Q: What does rev-vdW-DF2 give for the reaction Ru(chd)(CO)3* + O* → Ru(cyclo[CH2CHCHCHCHCH])(CO)3* + OH* on Ru(0001) precovered with 5.0 O per nm² (1.59 nm² cell, chd: 1,3-cyclohexadiene) (remark: this method missed its lab check on clean surfaces' barriers; the clean surface's cell may differ in width)?
A: The TS energy shift, covered minus clean surface, gas-referenced is 0.97 eV.

Q: What does r2SCAN on HSE06 geometries give for a vacancy of N next to interstitial H in beta-Si3N4 in P63/m (charge -3, spin 1/2, on the N site with 3 Si at a mean 1.74 Å, about Cs symmetry, nucleus: N with 3 Si at 1.68 to 1.96 Å, 1.96 Å from the atom with the most spin, mean of 2 alike)?
A: The ¹⁴N nuclear quadrupole coupling constant is -1.96 MHz and the local spin population from Voronoi analysis is 0.023 electrons.